formula & symmetry & system & theory & remark & result \\
\hline
Pd at the Ru(0001)/TiN(111) coincidence interface with Ti-terminated TiN & - & 1.01 nm² of interface per solute atom, surface cell ratio 16:13, relative rotation 13.9°, residual TiN strain 0.3% / 0.3% & DFT-r2SCAN & not checked against measurements; an idealized interface, with no sites tried inside the TiN & E_seg,min (from a bulk Ru substitutional site, negative if bound) -0.61 eV \\
7 at.% F-doped silica glass (SiOF) modeled as Si36F8O68 & - & reaction Si-F + H2S → Si-SH + HF of one molecule with one Si-F bond, at one 1.58 Å Si–F bond selected for a low transition-state energy, attacked Si coordinated by 1 F and 3 O, leaving F by 1 Si & PBE0-D3(BJ) on r²SCAN+rVV10 geometries & the same calculation in r2SCAN+rVV10 missed its lab check on reaction energies; the glass is a bond-switching model & reaction energy ΔE (from the isolated molecule and bare glass, byproduct released as gas, negative if favorable) 0.67 eV \\
Q³ α-cristobalite SiO2(101) surface (4.9 SiOH nm⁻²) & - & band of the Si-O stretch of OH bonded to Si (mixed with the bend of OH bonded to Si; motion of the slab's own bonds; 5 modes per cell) at the reacting site before the step O-H* + SiH3(NiPr2) → O-SiH3* + HNiPr2, cell area 1.6 nm² & DFT-PBEsol & not checked against measurements; rough, from few k-points & absolute IR intensity A per cell (E ∥ surface, both directions summed) 610 km/mol \\
Ge DB (back bonds: 2 Ge, 1 O) + Br near the GeO2/Ge(001) interface & - & located in Ge, interface 1 at a distance of 0.8 Å & DFT-r2SCAN & one site in one model; shallow levels aren't counted; a lower structure may be missing & charge state stable for all Fermi levels in the Ge band gap 0.00 e \\
gas-phase dissociative ionization e⁻ + WCl5(NHtBu) → WCl4(NHtBu)⁺ + Cl + 2 e⁻ & - & - & ωB97M-V//ωB97X-D3(BJ) & not checked against measurements & thermochemical threshold at 0 K 9.84 eV \\
gaseous SiH2(OMe2) & - & name: (dimethyl ether)dihydridosilicon & G0W0@ωB97X-D3(BJ)//ωB97X-D3(BJ) & - & vertical ionization energy from occupied level 7 (counted from the HOMO, degenerate levels as one) 15.5 eV; vertical ionization energy from occupied level 8 (counted from the HOMO, degenerate levels as one) 17.6 eV; vertical ionization energy from occupied level 9 (counted from the HOMO, degenerate levels as one) 17.7 eV; vertical ionization energy from occupied level 10 (counted from the HOMO, degenerate levels as one) 18.6 eV \\
single Co adatom on Mo(110) with 0.25 ML Pb substituted into the top layer & - & - & transition-state theory on PBEsol with r²SCAN+rVV10's prefactor & not checked against measurements; the adatom is metastable, as it's lower once it enters or rearranges the surface; the added element's arrangement is assumed & Γ_hop per path in the easiest direction at 25 °C 5.4e-08 s⁻¹; Γ_hop per path in the easiest direction at 100 °C 0.00053 s⁻¹; Γ_hop per path in the easiest direction at 250 °C 19 s⁻¹; Γ_hop per path in the easiest direction at 400 °C 6200 s⁻¹ \\
amorphous In-Zn oxide (In:Zn = 1:3) & - & Zn atom (neighbours O at 1.95, 1.98, 1.99 and 2.07 Å; nearest metal Zn at 2.81 Å; 2.43 Å from the defect) at interstitial H (charge +1; as a hydroxyl; nearest metals Zn at 2.4 Å, Zn at 2.4 Å, Zn at 2.6 Å, In at 2.6 Å and In at 2.9 Å) & LAK ΔSCF on r²SCAN geometries & not checked against measurements; a learned potential made the glass; without the cell's charged background, about 0.2 eV higher per unit of positive charge & E_B(Zn 2p) − ⟨E_B(Zn 2p, defect-free film)⟩ 0.03 eV \\
cubic Y2O3 & Ia-3 & Bi at the Y position, Y sublattice position coordinated by 6 O atoms, mean separation 2.28 Å, total spin magnetization 0 μB (charge state 0), 1 μB (charge state -1) & DFT-HSE06 & one charge is never the lowest (negative U); such barriers missed their lab check, and real ones can be far lower & classical electron capture barrier at charge 0 from the configuration coordinate diagram 0.01 eV; Marcus barrier height for electron trapping at the defect with charge 0 0.02 eV \\
(In, P) co-doped rutile TiO2 with 1 In and 1 P on Ti sites in 16 formula units & - & lowest-energy ordering found, stress-free Cm structure, ideal rutile setting with a ≤ b, clamped single-domain response at 0 K & DFT-PBEsol & the same calculation in r2SCAN+rVV10 missed its lab check; the cell is polar, so this may be a frozen ferroelectric's response; undoped rutile TiO2 comes out much too soft & average total (electronic + ionic) dielectric constant 155; static dielectric constant ε_0 in the a direction 144; static relative permittivity along the b axis 144; static permittivity ε_c 178 \\
bare Ni(111) surface & - & ordered monolayer of the phosphonic acid C8H19O3P (R-PO(OH)2 → RPO3H* + ½ H2, R = octyl), 1-molecule cell, 3.21 molecules/nm² & BEEF-vdW on rev-vdW-DF2 geometries & not checked against measurements & reaction energy per molecule relative to the uncoated surface and gas-phase molecules (negative = favorable) -1.55 eV; bare-surface work function Φ_0 5.28 eV \\
AlAs & F-43m & under uniaxial compression along [111], all other stress components relaxed & DFT-r2SCAN & - & compressive Cauchy stress at a compressive strain of 12% 16.7 GPa; compressive Cauchy stress at a compressive strain of 14% 19.3 GPa; compressive Cauchy stress at a compressive strain of 16% 21.6 GPa; compressive Cauchy stress at a compressive strain of 18% 23.7 GPa \\
H-terminated Ge(100)-(2×1) (one H per dimer atom) & - & etch step (*Ge)GeCl3 → *GeCl + GeCl2(g) (GeCl2 leaving; once the site has reacted with 2 HCl), 1.28 nm² surface cell & r²SCAN+rVV10 & may include the relief of strain in an etched pit & product Ge-Cl bond length (new bond) 2.24 Å \\
GaN(0001) at an Cl coverage of 3/4 relative to the outermost Ga atoms & - & one impact of a neutral 50 eV Ar atom, normally incident, straight-line path 1.65 Å from one Cl at a height of 1.8 Å above the top and 1.91 Å from a second Cl at a height of 1.8 Å above the top, T_s = 0 K, depth positive into the host from its highest atom, negative above & r²SCAN molecular dynamics & the total energy wasn't well conserved; one trajectory, not a mean & potential energy change ΔV at 29.9 fs along the trajectory 25.14 eV; potential energy change ΔV at 56.2 fs along the trajectory 23.18 eV; potential energy change ΔV at 101.9 fs along the trajectory 31.88 eV; potential energy change ΔV at 166.7 fs along the trajectory 28.51 eV; potential energy change ΔV at 206 fs along the trajectory 20.20 eV; potential energy change ΔV at 247.5 fs along the trajectory 20.12 eV \\
initially bare Si0.5Ge0.5(100)-p(2×2) with buckled dimers after adsorption of 1.6 O per nm² & - & 1.23 nm² surface cell & r²SCAN+rVV10 & a rebuilt layer, which a real surface needn't reach; one random arrangement of the alloy & mean Bader charge before modification of surface Si bonded to 2 O of the added atoms 0.06 e; avg. Bader partial charge, surface Si carrying 2 added O, after modification 1.44 e; mean interatomic distance prior to modification along the retained back-bonds to Ge and Si neighbours, for surface Si later bound to 2 newly introduced O 2.426 Å; average intact back-bond distance to Ge and Si on the modified surface, for surface Si coordinated by 2 added O 2.417 Å \\
SiH3CH3 adsorbed on Si-terminated IrSi(011) (axes b < a < c) precovered with 5.1 F per nm² & - & surface cell area 1.57 nm² & rev-vdW-DF2 & it may split as it lands & net atoms-in-molecules (AIM) charge of the adsorbate 0.22 e; adsorption-induced work function change -0.59 eV; highest harmonic vibrational frequency of the adsorbate 3054 1/cm \\